Simulation summary

aqueous cleavage of the Sc-N bond of ScF2(H2O)-NHSc(OH)2(H2O) (a cluster model of ScN) by H2O2 (keeping its O-O bond), 3 additional explicit waters, etchant concentration 1 mol/L, via initial coordination of the entering group to the metal by ωB97M-V/SMD//B3LYP-D4 (remark: this method missed its lab check; the metal has fewer neighbors than in many solids, so may react far more easily than its film; the metal may hold too few waters; ωB97M-V's barriers on metals are below measured ones; forms with a further bridge, which can be much lower, were left out) → Gibbs energy barrier at 25 °C (largest rise from the reactants or any minimum reached first) 49.3 kJ/mol, log10 of the Eyring rate per bond in s⁻¹ (25 °C, 1 mol/L of etchant) 4.2
the reaction CH3CCH* → CH2CCH* + H* on Co/Si-terminated CoSi2(110) by optB88-vdW//rev-vdW-DF2 (remark: the same calculation in rev-vdW-DF2 missed its lab check) → activation barrier from the adsorbed reactant 1.19 eV, energy of the transition state relative to the gas-phase reactant -1.25 eV
otherwise H-terminated Si(001)-2×1, band of the umbrella of GeH3 bonded to Ge (mixed with the umbrella of GeH3 bonded to Si; one mode per cell) at the reacting site after the step Ge2H6(g) → GeH3* + GeH3* (at the two atoms of one dimer (bare Si and bare Ge)), 2.4 nm² surface cell by PBEsol (remark: not checked against measurements; the product may have lower forms; rough, from few k-points) → infrared intensity (per cell, summed over both in-plane directions) 260 km/mol
RhCl(PF3)2(a) → RhCl(PF3)(a) + PF3(a) on hydrogen-precovered rhodium (211) at 11.2 H nm⁻², supercell area of 1.78 nm² by rev-vdW-DF2 (remark: an earlier saddle may be higher; a reactant or product has no intact minimum) → Rh-P distance in the transition state (breaking bond) 3.74 Å, magnitude of the transition state's imaginary frequency (rigid slab) 42 cm-1, net Bader charge on the adsorbate in the transition state -0.25 e
otherwise clean Si0.5Ge0.5(001)-2×1, strained to the lattice of Si (−2.0%), reaction SH* → S* + H* (decomposition of an adsorbed fragment; the group's H moves to a surface Si atom that is two bonds from its site) at the two atoms of one dimer (Si-SH and Si-H), 2.36 nm² cell by transition-state theory on rev-vdW-DF2//r2SCAN+rVV10 (remark: r2SCAN+rVV10 missed its lab check on barriers; one random arrangement of the alloy; the reference surface relaxed to a lower form) → log10 of the rate constant of crossing the barrier in s⁻¹ (400 °C) 8.6, log10 of the rate constant of crossing the barrier in s⁻¹ (600 °C) 9.5, log10 of the rate constant of crossing the barrier in s⁻¹ (800 °C) 10.0, log10 of the rate constant of crossing the barrier in s⁻¹ (1000 °C) 10.4
atomic Ru adsorbed on Ru(0001) precovered with 3.9 CO per nm², supercell area of 1.02 nm² by r2SCAN+rVV10//rev-vdW-DF2 (remark: the same calculation in rev-vdW-DF2 missed its lab check on clean surfaces) → formation energy (against Ru(s)) 1.54 eV, change in adsorption energy from the clean surface (positive if weaker) 0.17 eV
CaO in #225, under [100] uniaxial tensile stress by PBEsol → true tensile stress (at 1% tensile strain) 1.92 GPa, true tensile stress (at 2.5% tensile strain) 4.36 GPa, true tensile stress (at 5% tensile strain) 7.48 GPa, true tensile stress (at 7.5% tensile strain) 9.64 GPa
the aqueous cleavage of the Ga-As bond of Ga(OH)2(H2O)-AsH2 (a cluster model of GaAs) by HCl, 3 further explicit waters, etchant at 1 mol/L, its parts already together, a path on which the metal first binds the new group by LC-ωPBE-D3(BJ)/SMD//B3LYP-D4 (remark: this method missed its lab check; the metal has fewer neighbors than in many solids, so may react far more easily than its film; the metal may hold too few waters; ωB97M-V's barriers on metals are below measured ones) → Gibbs energy barrier at 25 °C (largest rise from the reactants or any minimum reached first) 68.0 kJ/mol, log10 of the Eyring rate per bond in s⁻¹ (25 °C, 1 mol/L of preassociated etchant) 0.9
w-AlN, Au replacing Al, charge -1, spin 1/2, about C3v symmetry, nucleus: N with 3 Al at 1.86 Å and 1 Au at 2.15 Å, 2.15 Å from the atom with the most spin by PBEsol on HSE06 geometries → isotropic ¹⁴N hyperfine coupling a 16.2 MHz, axial ¹⁴N hyperfine coupling b (A∥ = a + 2b) 13.3 MHz, quadrupole coupling eQVzz/h of ¹⁴N 3.36 MHz, net spin on the atom (in its Voronoi cell) 0.269 electrons
the aqueous cleavage of the Si-O bond of Si(OSiH3)3-OH (a cluster model of SiO2) by F⁻ with NH4⁺, 3 further explicit waters, etchant at 1 mol/L, its parts already together, associative path by ωB97M-V/C-PCM//B3LYP-D4 (remark: this method missed its lab check) → Gibbs energy barrier at 25 °C (largest rise from the reactants or any minimum reached first) 54.5 kJ/mol, log10 of the Eyring rate per bond in s⁻¹ (25 °C, 1 mol/L of preassociated etchant) 3.2
MoC in #187, Ca replacing Mo, rich limits from the elemental reference phases or the onset of spontaneous vacancy formation, neglecting secondary compound phases by optB86b-vdW on r2SCAN geometries (remark: not checked against measurements) → solution energy (Mo-rich, Ca from bulk Ca) 4.94 eV, solution energy (C-rich, Ca from bulk Ca) 4.49 eV
F out-diffusion at the stepped Mo(321) surface, least strongly bound atom of the F adlayer (10.8 nm⁻², 6 per cell), from its lowest-energy site within 2.15 Å below the surface to its lowest-energy adsorption site, other adatoms remaining on the surface by RPBE on rescaled rev-vdW-DF2 geometries (remark: not checked against measurements; a lower route may have been missed) → overall barrier (without zero-point energy) 0.28 eV
SiO2(101) surface in the α-cristobalite phase with a silanol number of 4.9 OH/nm² (single silanols), etch step (*NH)Si(CH3)3 + HCl(g) → *NH2 + SiCl(CH3)3(g) (HCl breaking the last Si-N back bond), cell area 1.63 nm² by r2SCAN+rVV10 (remark: the saddle covers only a later part of the step) → calculated gap of the thin slab with its surface states (at the transition state) 5.32 eV
the gas-phase protolysis TiCl3I + HI → TiCl2I2 + HCl by ωB97X-D3(BJ) → Ti-Cl distance (reacting bond in the first reactant) 2.16 Å, Ti-Cl Mayer bond order (reacting bond in the first reactant) 1.21, Hirshfeld charge on the Ti in the first reactant 0.36 e, H-I distance (reacting bond in the second reactant) 1.61 Å, H-I Mayer bond order (reacting bond in the second reactant) 0.99
substitutional Sb on a Si site at the C54 TiSi2(001)/bcc Ta(110) coincidence interface, 1 solute atom per 1.18 nm², 6:15 surface cell match, 10.7° rotation, Ta strained by 1.6% and 0.2%, a < b < c setting by PBEsol (remark: the same calculation in r2SCAN missed its lab check; an idealized interface, with no sites tried inside the Ta; the conductor would break within itself first) → Rice-Wang change in the work of separation per solute atom (negative if embrittling) (solute on the Ta fracture surface) -0.64 eV
O vacancy with Mg in place of Hf beside it near the interface of amorphous HfO2 on amorphous SiO2, 1.2 angstroms inside the HfO2 (amorphous) from interface 1 by HSE06 (remark: one site in one model; shallow levels aren't counted; a nearby site is lower; a lower state of another sort isn't counted) → stable charge with the Fermi level at the VBM of amorphous HfO2 0.00 e, stable charge with the Fermi level at the CBM of amorphous HfO2 -2 e
glassy InGaZnO4, O atom (bonded to 1 In, 1 Ga and 1 Zn; 3.24 Å from the defect) at an O vacancy holding one H (charge -1; as H on metal; the missing O was bonded to 3 In and 1 Zn; nearest metals In at 1.7 Å, Zn at 1.7 Å, In at 2.1 Å, In at 2.5 Å and Ga at 3.6 Å) by r²SCAN (remark: not checked against measurements; a learned potential made the glass; it may ionize in a larger cell; metals trap two of the electrons, and in HSE06 such forms are almost never as stable as charge +1; without the cell's charged background, about 0.2 eV higher per unit of positive charge; with the core hole its sign may differ) → initial-state O 1s binding-energy shift (relative to its element's mean in the defect-free film) -0.01 eV, initial-state O 1s binding-energy shift (relative to the same atom without the defect) -0.01 eV
amorphous GaZnO_x (Ga/Zn = 5/1), Ga atom (bonded to 4 O at 1.81 to 1.96 Å), quenched structure 5, no defects by r2SCAN with semicore states (remark: such values missed their lab check; a learned potential made the glass) → quadrupole coupling C_Q of ⁷¹Ga -21.1 MHz
OH on the (211) surface of iridium precovered with 9.1 CO species per nm², supercell area of 1.09 nm² by rev-vdW-DF2 (remark: this method missed its lab check on clean surfaces) → formation energy (against H2O(g) and H2(g)) 0.37 eV, change in adsorption energy from the clean surface (positive if weaker) 1.06 eV
bare β-Si3N4 (0001) surface, C atom (in C2H5; bonded to 3 H and C; one of 2 alike) of reacted GaEt3 (split into C2H5Ga (on N) and 2 × C2H5 (on Si)), θ = 0.67 nm⁻² by r2SCAN ΔSCF on r2SCAN+rVV10 geometries (remark: its lab check passed, but had no case like this; the surface is metastable, as it has a lower form; other products may be lower) → core-level C 1s binding energy (from the vacuum level of the adsorbate-free surface, calibrated to one measured line) 290.13 eV
monoclinic HfO2, Si replacing Hf neighboring W replacing Hf, charge -2, spin 1, about C1 symmetry, nucleus: O with 1 Si at 1.67 Å and 2 Hf at 2.11 to 2.19 Å, 4.43 Å from the atom with the most spin by PBEsol on HSE06 geometries (remark: may be spin-contaminated) → isotropic ¹⁷O hyperfine coupling a 28.4 MHz, axial ¹⁷O hyperfine coupling b (A∥ = a + 2b) 3.86 MHz, quadrupole coupling eQVzz/h of ¹⁷O -3.05 MHz, net spin on the atom (in its Voronoi cell) -0.048 electrons
bare Cu(111) slab, Hf atom (bonded to 4 O, and to 2 Cu of the surface) of intact adsorbed Hf(OtBu)4, θ = 0.67 nm⁻² by r2SCAN+rVV10 → shortest bond length Hf-O 1.91 Å, longest bond length Hf-O 2.11 Å, bond length Hf-Cu (to the surface) 2.94 Å, height above the adsorbate-free surface's top heavy atom 2.6 Å
zinc-blende AlSb, Ge replacing Al, 1×10²⁰ cm⁻³ defects in the -1 charge state, Ge displaced on relaxation into an interstitial–vacancy-like pair, without phonon–carrier scattering by PBEsol (partly with r2SCAN force constants) + T-matrix and Boltzmann transport (remark: the same calculation in r2SCAN missed its lab check on dopants that give free carriers; the defect's scattering is probably a little low; from a small supercell, whose images affect the defect strongly) → reduction of the lattice thermal conductivity at 300 K 63 %, added thermal resistivity at 300 K 41 m K/kW
amorphous GaZnO_x (Ga/Zn = 2/1), Ga atom (bonded to 4 O; 3.53 Å from the defect) at an O vacancy holding one H (charge -1; as H on metal; the missing O was bonded to 3 Ga; nearest metals Ga at 1.5 Å, Ga at 2.0 Å, Zn at 2.7 Å, Ga at 2.8 Å and Zn at 3.4 Å) by r²SCAN (remark: not checked against measurements; a learned potential made the glass; metals trap two of the electrons; without the cell's charged background, about 0.2 eV higher per unit of positive charge; with the core hole its sign may differ) → initial-state Ga 1s binding-energy shift (relative to its element's mean in the defect-free film) -0.42 eV, initial-state Ga 1s binding-energy shift (relative to the same atom without the defect) -0.20 eV